carbon interstitial near the interface of nitrided SiO₂ on polar 4H-SiC surfaces, 5.5 Å into the amorphous SiO2 from interface 1, the Si face, (0001), of 4H-SiC against nitrided SiO2, bonded to 1 O + 1 Si at charge +2, bonded to 1 O + 2 Si at charge -1 by HSE06 (remark: one site in one model; includes a wider rearrangement of the stack; this method missed its lab check) -> (+2/0) charge transition level above the VBM of 4H-SiC 0.50 eV, EC − ε(+2/0) of 4H-SiC 2.63 eV, (+2/0) charge transition level above the a-SiO₂ VBM 3.01 eV, trap level (+2/0) below EC of a-SiO₂ 4.46 eV